DFT results

Formula & Case & Functional & Remark & Molecular adsorption energy (negative if bound) [eV] \\
\hline
a-SiO2 slab with 4.1 surface OH per nm² & MoCl5 adsorbed on a full inhibitor layer of butanoic acid (bound by nPrCOOH + OH* → C4H7O2* + H2O; 3.4 per nm²), supercell area of 1.45 nm² & optB88-vdW//r²SCAN+rVV10 & not checked against measurements; one patch of a glass that a learned potential made; the slab has a lower form & -1.43 \\
a-Si3N4 with 4.3 NH2/nm² and 4.3 NH/nm² & MoCl5 adsorbed on a full inhibitor layer of CF3C2H4SH (bound by CF3C2H4SH + NH2* → C3H4SF3* + NH3; 3.4 per nm²), supercell area of 1.16 nm² & rev-vdW-DF2//r²SCAN+rVV10 & not checked against measurements; one patch of a glass that a learned potential made; the slab has a lower form & -0.52 \\
bare W(110) surface & bis(tert-butylimido)bis(dimethylamido)molybdenum adsorbed on a full inhibitor layer of pyridine (bound by pyridine → C5H4N* + ½ H2; 4.7 per nm²), supercell area of 1.48 nm² & optB88-vdW//r²SCAN+rVV10 & not checked against measurements & -0.97 \\
Ru(0001), with a quarter layer of O in hcp hollows (2×2) & tricarbonyl(trimethylenemethane)ruthenium adsorbed, 1.01 nm² cell & optB88-vdW//r²SCAN+rVV10 & not checked against measurements & -2.49 \\
amorphous HfO2 with 6.7 OH per nm² & tetrakis(dimethylamido)hafnium adsorbed on a full inhibitor layer of methoxytrimethylsilane (bound by SiMe3(OMe) + H* → SiC3H9* + CH4O; 2.5 per nm²), 1.19 nm² cell & ωB97M-V//r²SCAN+rVV10 & not checked against measurements; one patch of a glass that a learned potential made & -1.05 \\